DFT results

HSEsol gives Ti6PdSn [P-3] (remark: doubtful: it includes the strain energy of another functional's geometry) an energy relative to the Pm-3 order of -17.19 meV/atom.